Calculated properties

Within r²SCAN+rVV10, a free-standing (111) film of 5 cation layers cut from polar orthorhombic (Pca21) HfO2 (polar axis c, with 1 × (Cl⁻ added on the positive face and H⁺ added on the negative face) per 45 Å² cell) (remark: not checked against measurements; sensitive to the arrangement of H; the k-mesh can miss a band edge) is found to have an ionization potential of the positively poled surface of 7.28 eV, an ionisation energy at the polarisation's negative face of 5.87 eV, a χ (P⁺ surface) of 3.06 eV, an E_vac − E_CBM at the negative polar face of 1.65 eV and a theoretical VBM–CBM gap (counting any surface states) of 4.22 eV. Within r²SCAN+rVV10, a neutral Pb atom on Si's site in biaxially strained H-passivated Si(001)-2×1 (ε = −3.0%) (2.22 nm² cell) is found to have a mean length of the Pb atom's bonds to the host (in the top atomic layer) of 2.62 Å, a mean length of the Pb atom's bonds to the host (in the second atomic layer) of 2.60 Å, a mean length of the Pb atom's bonds to the host (in the third atomic layer (between the dimer rows)) of 2.57 Å, a mean length of the Pb atom's bonds to the host (in the third atomic layer (under a dimer row)) of 2.56 Å, a mean length of the Pb atom's bonds to the host (in the fourth atomic layer (between the dimer rows)) of 2.57 Å and a mean length of the Pb atom's bonds to the host (in the fourth atomic layer (under a dimer row)) of 2.53 Å. Within DFT-LDA, wurtzite-type AlN with lanthanum substituted on 16.7% of the cation sites ((0001) film at +1% biaxial strain, one quasi-random Al40La8N48 cell) (remark: not checked against measurements) is found to have a κ_⊥ (static, perpendicular to c, fixed strain) of 11.86 and a static k value along c at fixed strain of 13.86. the decomposition of adsorbed MoO₂Br to adsorbed MoO₂ and adsorbed Br on the silicon-terminated (101̄1) face of hexagonal MoSi₂ was studied in harmonic transition-state theory on r²SCAN+rVV10//rev-vdW-DF2 (remark: the same calculation in rev-vdW-DF2 missed its lab check on barriers; the surface itself rearranges), where its lg(k_rev/s⁻¹) at 300 °C, site-normalised, unit coverages equals 6.5.